We ran r2SCAN+rVV10 on Al$_2$GeTe [No. 122] and found that its 1D u$_{rms}$(Al) at 298 K is 0.107 Å, its 1D u$_{rms}$(Ge) at 298 K is 0.100 Å and its 1D u$_{rms}$(Te) at 298 K is 0.096 Å. We ran DFT (r2SCAN) on MgAl$_2$TeS$_6$ [No. 15] and found that its 1D u$_{rms}$(Mg) at 298 K is 0.114 Å, its 1D u$_{rms}$(Al) at 298 K is 0.097 Å, its 1D u$_{rms}$(Te) at 298 K is 0.100 Å and its 1D u$_{rms}$(S) at 298 K is 0.107 Å. We ran DFT (r2SCAN) on O-form P$_2$O$_5$ and found that its 1D u$_{rms}$(P) at 298 K is 0.087 Å and its 1D u$_{rms}$(O) at 298 K is 0.115 Å. We ran r2SCAN+rVV10 on KAmSe4 [P4/nbm] and found that its 1D u$_{rms}$(K) at 298 K is 0.141 Å, its 1D u$_{rms}$(Am) at 298 K is 0.097 Å and its 1D u$_{rms}$(Se) at 298 K is 0.107 Å.